First-principles data

Cd4ZnSe2S2Te [C2]; Stillinger-Weber (force field); transverse speed of sound in a polycrystal 2.387 km/s; elastic Debye temperature 265.2 K
L12 Pt3In [Pm-3m], Y substituting for In, 1 in 8; optB88-vdW; density of states within about 0.4 eV of the Fermi level 0.696 states/eV per atom